DFT results

Re migration by the vacancy mechanism in RhAl in Pm-3m (on Rh's site, paired with a vacancy of Rh) was studied in optB86b-vdW on r2SCAN geometries (remark: the same calculation in r2SCAN missed its lab check), where its extrinsic diffusion activation energy (fixed vacancy concentration) equals 4.36 eV. Within RPBE on r2SCAN geometries, Ge diffusion by exchange with a vacancy in tungsten carbide in P-6m2 (occupying the C lattice site, associated with a missing C atom) (remark: the same calculation in r2SCAN missed its lab check) is found to have an extrinsic diffusion activation energy (fixed vacancy concentration) of 3.28 eV. Within RPBE on r2SCAN geometries, Be diffusion by exchange with a vacancy in nickel disilicide in Fm-3m (occupying the Si lattice site, associated with a missing Si atom) (remark: the same calculation in r2SCAN missed its lab check; an upper bound) is found to have an extrinsic diffusion activation energy (fixed vacancy concentration) of 1.50 eV. Within optB86b-vdW on r2SCAN geometries, Sc diffusion by exchange with a vacancy in ruthenium monosilicide in Pm-3m (occupying the Si lattice site, associated with a missing Si atom) (remark: the same calculation in r2SCAN missed its lab check) is found to have an extrinsic diffusion activation energy (fixed vacancy concentration) of 3.19 eV. Within RPBE on r2SCAN geometries, Cr diffusion by exchange with a vacancy in Ru2Al3 in I4/mmm (occupying the Ru lattice site, associated with a missing Ru atom) (remark: the same calculation in r2SCAN missed its lab check; an upper bound) is found to have an extrinsic diffusion activation energy (fixed vacancy concentration) of 2.84 eV. Na diffusion by exchange with a vacancy in zirconium carbide in Fm-3m (occupying the Zr lattice site, associated with a missing Zr atom) was studied in PBEsol on r2SCAN geometries (remark: the same calculation in r2SCAN missed its lab check), where its extrinsic diffusion activation energy (fixed vacancy concentration) equals 2.57 eV.